Simulation summary

zinc-blende AsGa, C_Ga defect, charge-neutral, 1 unpaired spin | r²SCAN + T-matrix (remark: not checked against measurements; leaves out scattering by the defect's spin or reorientation; the change in the bonds probably reaches beyond the atoms calculated) | resonance frequency for phonon scattering 3.5 THz
4H-CSi, Na_Si defect, 4H polytype, quasicubic silicon site, -3 charge state | PBEsol (partly with r²SCAN force constants) + T-matrix (remark: not checked against measurements; the defect's scattering is probably a little low; a weak resonance can come from the cell's size; from a small supercell, whose images affect the defect strongly) | resonance frequency for phonon scattering 5.7 THz
alpha-Ge, Be_Ge defect, charge state -2 | PBEsol (partly with r²SCAN force constants) + T-matrix (remark: not checked against measurements; from a small supercell, whose images affect the defect strongly; the host's gap nearly or wholly closes in this functional) | resonance frequency for phonon scattering 3.3 THz
zinc-blende InAs in F-43m, Sc on In's site, neutral | HSE06 (partly with r²SCAN force constants) + T-matrix (remark: not checked against measurements) | resonance frequency for phonon scattering 2.5 THz
diamond cubic Si in Fd-3m, Ag on Si's site, charge +1 | HSE06 (partly with r²SCAN force constants) + T-matrix (remark: not checked against measurements; rough, as its electronic state depends on the k-points; rough, as an atom is too loosely held to be harmonic; the force constants are rough) | resonance frequency for phonon scattering 1.3 THz
wurtzite GaN in P63mc, vacancy on N's site, charge +1 | r²SCAN + T-matrix (remark: not checked against measurements; the defect's scattering is probably a little low; a weak resonance can come from the cell's size; a lower structure may have been missed; this charge state may not be the stable one) | resonance frequency for phonon scattering 2.5 THz
zinc-blende Ge0.5Si0.5, Mn_Si defect, ordered configuration, charge state 0, spin S = 3/2 | HSE06 (partly with r²SCAN force constants) + T-matrix (remark: not checked against measurements; leaves out scattering by the defect's spin or reorientation; rough, as its electronic state depends on the k-points; the real, disordered material conducts heat much less well) | resonance frequency for phonon scattering 1.8 THz
cubic BP, Sb_B defect, zero net charge | r²SCAN + T-matrix (remark: not checked against measurements; rough, as its electronic state depends on the k-points) | resonance frequency for phonon scattering 2.3 THz
cubic diamond (C), Ti_i defect, zero net charge | HSE06 (partly with r²SCAN force constants) + T-matrix (remark: not checked against measurements; from a small supercell, whose images affect the defect strongly) | resonance frequency for phonon scattering 9.7 THz
w-AlN, P_Al defect, net charge -2, off-centre P in the optimised geometry | HSE06 (partly with r²SCAN force constants) + T-matrix (remark: not checked against measurements; the defect's scattering is probably a little low; a weak resonance can come from the cell's size) | resonance frequency for phonon scattering 3.1 THz
c-BN, As_B defect, q = +1, 1 unpaired spin | HSE06 (partly with r²SCAN force constants) + T-matrix (remark: not checked against measurements; the defect's scattering is probably a little low; a weak resonance can come from the cell's size; leaves out scattering by the defect's spin or reorientation; from a small supercell, whose images affect the defect strongly) | resonance frequency for phonon scattering 7.7 THz
zinc-blende InP, H_i defect, charge state +1 | HSE06 (partly with r²SCAN force constants) + T-matrix (remark: not checked against measurements; the defect's scattering is probably a little low; a weak resonance can come from the cell's size; rough, as an atom is too loosely held to be harmonic) | resonance frequency for phonon scattering 1.3 THz